Computed values

near-interface As dangling bond backed by Al, Ga and In (one each) in an Al₂O₃ on As-terminated In₀.₅Ga₀.₅As(001) stack, 1.0 Å into the In0.5Ga0.5As from interface 2, the lower As-terminated (001) face of In0.5Ga0.5As against Al2O3, total charge 0, reaction: As-H → bare As + H in a nearby bond
functional: RPBE
remark: one path at one site in one model; the bonds that change differ from those named; the products have a lower arrangement; not checked against measurements
activation energy of the reverse reaction: 0.58 eV
energy of the final state relative to the initial state: 0.72 eV

decomposition of adsorbed Ta(CH₃O)₃(NH₂) to adsorbed Ta(CH₃O)₃(NH) and adsorbed H on the nitrogen-terminated (10-11) face of ε-TaN
functional: harmonic transition-state theory on optB88-vdW//rev-vdW-DF2
remark: the same calculation in rev-vdW-DF2 missed its lab check on barriers; a stray imaginary mode, so a lower structure may lie near
log10 of the forward rate constant in s⁻¹ at 200 °C: 3.2
log10 of the forward rate constant in s⁻¹ at 300 °C: 5.0
log10 of the forward rate constant in s⁻¹ at 400 °C: 6.3
log10 of the backward rate constant in site⁻¹ s⁻¹ at 300 °C and unit coverages: -3.3